formula  space group  system  theory  remark  result
BiSbSeTe2  -  sheet  PBE  -  conduction band minimum below the vacuum level 4.50 eV
Mg4ZnS5  C2/m  -  r2SCAN  doubtful: it includes the strain energy of another functional's geometry  formation energy per atom -1.47 eV/atom
RuNi  R-3m  -  PBE  -  V/N 12.5 Å³/atom
Zr2TaWC4  P-1  -  PBEsol  -  unit-cell parameter a 3.187 Å; unit-cell parameter b 5.519 Å; lattice parameter c 5.552 Å; theoretical density 10.73 g/cm^3; average nearest-neighbor distance 2.229 Å; average distance from Ta to its 6 nearest neighbors 2.220 Å